Computed values

At the DFT-PBE level, NaSnSb (P4/nmm, no. 129) (remark: doubtful) shows a near-Fermi-level density of states (DOS, window half-width ≈ 0.2 eV) of 0.375 states/eV per atom.

At the RPBE level, CdZnSSe (R3m, no. 160) (on the lattice of HgZnSSe) shows a second-order elastic constant C33 of 86.07 GPa and a second-order elastic constant C44 of 13.55 GPa.

According to DFT-PBEsol, Ge3Si (R3m) has a volume of 22 Å³ per atom.

At the PBE+D2 level, LiAlSi2N4 (I-4, no. 82) shows an average electron effective mass of 0.43 m_e.